DFT results

Formula & Symmetry & System & Method & Remark & Result \\
\hline
Si₇C & C2/m, monoclinic & neutral silicon vacancy defect (site 5 of 7), periodic cell with 32 atoms & DFT-PBE & - & density of states within about 0.4 eV of the Fermi level 0.162 states/eV per atom \\
Hf₂CN & P4/mmm, tetragonal & neutral hafnium vacancy defect (next to 2 C and 4 N), periodic cell with 32 atoms & DFT (r2SCAN) & - & density of states within about 0.4 eV of the Fermi level 0.166 states/eV per atom \\
Ta3TiC4 & Pm-3m & - & DFT-PBEsol & - & density of states within about 0.4 eV of the Fermi level 0.310 states/eV per atom \\
AlGa & R-3m, rhombohedral & gallium-site tin, Sn doping level: 6.25% & DFT-PBE & doubtful: the k-mesh, or the interpolation on it, may be too coarse & density of states within about 0.4 eV of the Fermi level 0.404 states/eV per atom \\
CuAu-I-type Ga₂SbAs & - & - & DFT (LDA) & doubtful & density of states within about 0.4 eV of the Fermi level 0.032 states/eV per atom \\
Nb₃Ta₂N₅ & P-6m2, hexagonal & neutral niobium vacancy defect (site 1 of 2), periodic cell with 40 atoms & DFT-PBEsol & - & density of states within about 0.4 eV of the Fermi level 0.234 states/eV per atom \\
Zn₂Cd₃O₅ & R-3m, rhombohedral & neutral oxygen vacancy defect (site 2 of 3), periodic cell with 30 atoms & DFT (r2SCAN) & - & density of states within about 0.4 eV of the Fermi level 0.044 states/eV per atom \\
CuMn₃As₂ & P4mm, tetragonal & arsenic-site phosphorus (next to 4 Cu and 5 Mn), P doping level: 25% & DFT-PBEsol & - & density of states within about 0.4 eV of the Fermi level 0.618 states/eV per atom; spin polarisation near the Fermi level -31.67 %; net spin moment of the cell 13.03 μB; largest spin moment on one atom 3.110 μB \\
Na3N & P6/mmm & - & DFT (r2SCAN) & - & density of states within about 0.4 eV of the Fermi level 0.109 states/eV per atom \\
V2AlC MAX phase & P63/mmc & - & PW91 & - & density of states within about 0.4 eV of the Fermi level 0.553 states/eV per atom \\
CsCl-type LaHg & Pm-3m & - & DFT-PBE & doubtful & density of states within about 0.4 eV of the Fermi level 1.152 states/eV per atom \\
Ga₄TiHf & I-4m2, tetragonal & gallium-site indium (next to 6 Ga, 2 Hf and 4 Ti), sublattice concentration 1/16 & DFT-PBE & - & density of states within about 0.4 eV of the Fermi level 0.364 states/eV per atom \\